low-cristobalite SiO<sub>2</sub>(101) (single-silanol coverage: 4.9 nm⁻²), band of the antisymmetric Si-O stretch of O bonded to two Si (one mode per cell) at the reacting site before the step O-SiMe3* + SiH2Cl2 → O-SiH2Cl* + SiMe3Cl (earlier: SiMe3(NMe2) binds at O-H and loses NMe2 as HNMe2), supercell cross-section 1.6 nm² / rev-vdW-DF2 / mean length of the bonds involved in the stretch: 1.640 angstrom
fluorinated (-111)-oriented slab of monoclinic HfO<sub>2</sub> with 18.3 × 10¹⁴ fluorine atoms per cm², top Hf atom (originally bonded to 6 F; already out on the surface, 6.3 Å from its lattice site) carrying 3 H (the surface has 3 F fewer), reconstructed surface, 1.31 nm² cell / r2SCAN+rVV10 (remark: includes a rearrangement of the surface; the surface has many rebuilt forms, and lower ones may exist; the surface is metastable, as it has a lower form) / Bader partial charge on the hafnium atom: 2.68 e / combined Bader charge of the ligands: -1.77 e / outward relaxation of the Hf atom: -2.88 angstrom / minimum bond length of the Hf atom to the surface: 2.00 angstrom / number of surface atoms still bonded to the Hf atom: 4
the reaction SiH2I2* → SiHI2* + H* on Si-terminated NbSi2(10-12) precovered with 6.5 Br per nm², 1.53 nm² cell / harmonic transition-state theory on RPBE//rev-vdW-DF2 (remark: the surface itself rearranges; the layer rearranges into a higher form than its reference, and a lower one may exist; the barrier may be far too high, as the top wasn't joined to the reactant; no saddle, as the path falls straight to the products; the reactant is unbound in this method, so this means little) / decadic logarithm of the forward rate coefficient in s⁻¹ at 200 °C: -10.1 / decadic logarithm of the forward rate coefficient in s⁻¹ at 300 °C: -6.1 / decadic logarithm of the forward rate coefficient in s⁻¹ at 400 °C: -3.4
Mg-doped polar orthorhombic Hf<sub>0.25</sub>Zr<sub>0.75</sub>O<sub>2</sub> (Pca2₁) with Mg on 3.12% of cation sites and charge-compensating vacancies on 1.56% of O sites, 0 GPa, Zr<sub>24</sub>Hf<sub>7</sub>MgO<sub>63</sub> quasirandom supercell, single configuration, single domain, 1-axis on the long axis, 3-axis on the polarization vector as defined from cubic fluorite / GGA-PBEsol (remark: not checked against measurements) / piezoelectric coefficient e<sub>33</sub>: -1.34 C/m² / piezoelectric coefficient e<sub>31</sub>: -1.38 C/m² / piezoelectric coefficient e<sub>32</sub>: -1.63 C/m² / piezoelectric coefficient e<sub>15</sub>: -0.23 C/m² / piezoelectric coefficient e<sub>24</sub>: 0.73 C/m²